Computed values

orthorhombic NbV2WMo5 (space group No. 36) | r2SCAN | ⟨q_Bader⟩(Nb) 0.37 e | ⟨q_Bader⟩(V) 0.61 e | ⟨q_Bader⟩(W) -0.49 e | ⟨q_Bader⟩(Mo) -0.22 e